Computed values

| crystal | space group | method | Re(ε) at 633 nm | imaginary dielectric function ε2(633 nm) |
|---|---|---|---|---|
| La2MgSi2 | P4/mbm | r²SCAN | 10 | 24 |
| La3Cu2Si3 | Cmcm | r²SCAN | 2.5 | 18 |
| CaLa2Sn9 | P4/mmm | r²SCAN | -22 | 21 |
| NdPdSn | Pnma | r²SCAN | 2.2 | 13 |
| Ca2Au4AlSi3 | P-4m2 | r²SCAN | -2.5 | 11 |
| Ba2Mg3In5 | P-4m2 | r²SCAN | -4.5 | 20 |
| Ba2Au3Sn6 | P-62m | r²SCAN | -3.0 | 24 |
| Pt3In2Sb | Cmcm | r²SCAN | -6.6 | 12 |
| Mg2ZrTa3N6 | C2/m | r²SCAN | -3.7 | 14 |
| Ti3Si | Pmmn | r²SCAN | 1.1 | 24 |
| PdCuIn4 | I422 | r²SCAN | -13 | 20 |
| Ca2Ni3Ga2 | C2/m | r²SCAN | -5.1 | 13 |
| Sr2MgCu2 | P4/mbm | r²SCAN | -12 | 7.9 |
| Sr3N2 | R-3 | r²SCAN | 6.4 | 5.4 |
| Zn4Ga4Al3 | P-1 | r²SCAN | -35 | 35 |
| Rh5CuZn4 | P4/mmm | r²SCAN | -2.5 | 12 |